{"formula": "bare alpha-quartz SiO2 (0001) with bridging-oxygen (siloxane) termination", "case": "reaction WF6 → WF5* + F* (dissociative adsorption), 1.44 nm² cell", "xc": "r2SCAN+rVV10", "remark": "so low a frequency is only rough", "lower bound for the imaginary frequency ν‡ at the saddle point [cm^-1]": 102}
{"formula": "Ge(111), with one Br on each top Ge atom", "case": "etch step (*Ge)3GeBr + H2O(g) + H2O(g) → (*Ge)3Ge(OH) + HBr(g) + H2O(g) (H2O replacing Br, with a second H2O as the proton's relay), 1.25 nm² cell", "xc": "r2SCAN+rVV10", "lower bound on ν‡, the imaginary frequency at the saddle point [cm^-1]": 58}
{"formula": "Si0.5Ge0.5(100)-(2×1), with one H on each dimer atom", "case": "etch step (*Ge)2(*SiH)Ge• + IF5(g) → (*Ge)2(*SiH)GeF + IF4(g) (the dangling bond taking F from IF5), 1.22 nm² cell", "xc": "r2SCAN+rVV10", "remark": "one random arrangement of the alloy; so low a frequency is only rough", "ν_imag(TS) (lower bound) [cm^-1]": 169}